| crystal | case | functional | remark | calculated bandgap energy (counting any defect levels) [eV] |
|---|---|---|---|---|
| Ce-doped orthorhombic Pbcn Hf0.5Zr0.5O2 with 3.12% of cation sites doped | zero stress, one Zr16Hf15CeO64 special quasirandom structure (SQS) | r²SCAN | not checked against measurements | 2.54 |